First-principles data

second transition state in the aqueous cleavage of the Si-N bond of Si(NH2)3-N(SiH3)2 (a cluster model of silicon nitride) by H3PO4 with H3O⁺, 3 further explicit waters, etchant at 1 mol/L, its parts already together, associative path; at this point: H transfer by B3LYP-D4/C-PCM → Si(central)–N(leaving) bond length 1.726 angstrom, absolute value of the imaginary frequency 963 cm-1
second intermediate in the aqueous cleavage of the Si-N bond of SiF3-N(SiH3)2 (a cluster model of silicon nitride) by H3PO4 with H3O⁺, 3 further explicit waters, etchant at 1 mol/L, its parts already together, associative path; at this point: adduct by B3LYP-D4/C-PCM → Si(central)–N(leaving) bond length 1.952 angstrom, new Si–O bond length 1.656 angstrom, ∠(new bond, bond to LG) 88 °
gaseous Si(NHiPr)(OMe)3 by PBE0-D3(BJ) → R(Si-N), central atom-ligand 1.693 angstrom, R(Si-O), central atom-ligand 1.634 angstrom, partial charge on the central Si from IAO population analysis 1.75 e, q_Bader(Si), central atom 3.24 e
fifth intermediate in the aqueous cleavage of the Si-N bond of Si(NH2)F2-NH2 (a cluster model of silicon nitride) by water (helped by H3PO4), 3 further explicit waters, etchant at 1 mol/L, associative path; at this point: adduct by B3LYP-D4/C-PCM → Si(central)–N(leaving) bond length 1.918 angstrom, new Si–O bond length 1.620 angstrom, ∠(new bond, bond to LG) 90 °
the second intermediate in the aqueous cleavage of the Si-N bond of SiF3-N(SiH3)2 (a cluster model of silicon nitride) by HF with acetic acid, 3 further explicit waters, etchant at 1 mol/L, its parts already together, associative path; at this point: adduct by B3LYP-D4/C-PCM → Si(central)–N(leaving) bond length 1.956 angstrom
second intermediate in the aqueous cleavage of the Si-N bond of SiF3-NHSiH3 (a cluster model of silicon nitride) by OH⁻ with N(CH3)4⁺, 3 further explicit waters, etchant at 1 mol/L, its parts already together, associative path; at this point: adduct by B3LYP-D4/C-PCM → Si(central)–N(leaving) bond length 1.982 angstrom, new Si–O bond length 1.616 angstrom, ∠(new bond, bond to LG) 94 °
second intermediate in the aqueous cleavage of the Si-N bond of Si(NH2)2-NH in the ring Si(NH2)2NH(SiH2NH)2 (a cluster model of silicon nitride) by water, 3 further explicit waters, in pure water, associative path; at this point: adduct by B3LYP-D4/C-PCM → Si(central)–N(leaving) bond length 2.036 angstrom, new Si–O bond length 1.643 angstrom, ∠(new bond, bond to LG) 92 °
the reactant complex of the gas-phase reaction Si(CH3)3(N(CH3)2) + Si(OOH)(OSiH3)3 → Si(CH3)3(OOSi(OSiH3)3) + HN(CH3)2, singlet; second reactant: a molecular model of a hydroperoxide; surface modeled: silica by ωB97X-D3(BJ) → Si-N internuclear distance for the bond broken in going from reactants to products 1.77 angstrom, Mayer bond order of the Si–N bond broken in the reaction 0.90, H-O internuclear distance for the bond broken in going from reactants to products 1.01 angstrom, Mayer bond order of the H–O bond broken in the reaction 0.88, d(Si–O) for the bond formed by the reaction 3.71 angstrom, Si-O MBO (bond formed on reaction) 0.00
transition state of the gas-phase reaction Si(CH3)3(NHSi(CH3)3) + Si(OH)(NH2)3 → Si(CH3)3(OSi(NH2)3) + Si(CH3)3(NH2), singlet path; second reactant: a molecular model of a silanol on nitride; surface modeled: silicon nitride by ωB97X-D3(BJ) → length of the breaking Si–N bond 1.88 angstrom, Mayer bond order of the breaking Si–N bond 0.79, length of the breaking H–O bond 1.50 angstrom, Mayer bond order of the breaking H–O bond 0.18, bond-forming Si···O distance 2.26 angstrom, Mayer bond index for the forming Si-O bond 0.35
second transition state in the aqueous cleavage of the Si-N bond of Si(NH2)2(OH)-NHSiH3 (a cluster model of silicon nitride) by two HF, 3 further explicit waters, etchant at 1 mol/L, its parts already together, associative path; at this point: 3 H transfers by B3LYP-D4/C-PCM → Si(central)–N(leaving) bond length 1.732 angstrom, absolute value of the imaginary frequency 720 cm-1
intermediate in the aqueous cleavage of the Si-N bond of Si(OH)3-NHSiH3 (a cluster model of silicon nitride) by H3PO4 with H3O⁺, 3 further explicit waters, etchant at 1 mol/L, its parts already together, associative path; at this point: adduct by B3LYP-D4/C-PCM → Si(central)–N(leaving) bond length 1.988 angstrom
the fourth intermediate in the aqueous cleavage of the Si-N bond of SiF3-NHSiH3 (a cluster model of silicon nitride) by water (helped by F⁻), 3 further explicit waters, etchant at 1 mol/L, associative path; at this point: adduct by B3LYP-D4/C-PCM → Si(central)–N(leaving) bond length 1.960 angstrom, new Si–O bond length 1.627 angstrom, ∠(new bond, bond to LG) 94 °